compound	symmetry	case	theory	result
Ca3YNi8	Cm	neutral Ca vacancy (next to 3 Ca, 12 Ni and 1 Y), 36-atom cell	HSEsol	electronic density of states near the Fermi level (within about 0.4 eV) 0.453 states/eV per atom
Mo₆W₃Nb	P2₁/m	-	HSE12s	electronic density of states near the Fermi level (within about 0.4 eV) 0.384 states/eV per atom
Zr₂Fe₂CSi₂	C2/m	-	PET-OMat-S (machine-learned potential)	E_form -0.74 eV per atom
RbTlI2	R-3m	Cd substituting for Tl, 1 in 7	r2SCAN+rVV10	total spin moment per cell 1 Bohr magnetons; largest atomic spin magnetic moment 0.529 Bohr magnetons